1. bare Si(100), with buckled dimers (p(2×2)) versus amorphous Si3N4 with 4.3 NH2 and 4.3 NH per nm², initial uptake of methylsilane with no inhibitor, precursor partial pressure 10 Pa: transition-state theory on r2SCAN+rVV10 (no better than guessing on published processes) (remark: this method missed its lab check on sticking probabilities; first steps on ideal surfaces, not a film's selectivity; one patch of a glass that a learned potential made; the limits are for a further step that takes 1 s or no time; the slab has a lower form; this approach missed its lab check on selectivity; uptake on bare Si may be too low) log10 relative uptake rate (bare Si vs. Si$_{3}$N$_{4}$, 600 °C, lower limit) 7.9, upper limit of the log10 uptake rate ratio, bare Si vs. Si$_{3}$N$_{4}$, at 600 °C 9.0